Calculated properties

Compound  Case  Theory  Remark  Work function [eV]  Change in work function from the unmodified surface [eV]
formerly bare ZrN(100) after exchanging 9.5 N per nm² for O at 2 O per N  0.84 nm² cell  RPBE//r2SCAN+rVV10  a rebuilt layer, which a real surface needn't reach; the slab may be too thin  2.88  0.76